Calculated properties

compound	method	remark	energy of P in the substitutional position above its ground-state configuration there [eV]	E(P_Cu + V_Cu pair) − E(most stable P state there) [eV]	relative energy of the P interstitial or interstitialcy, referenced to the most stable P state there [eV]
lattice diffusion of P in fcc Cu	RPBE	the same calculation in r2SCAN missed its lab check	0.00	0.78	1.87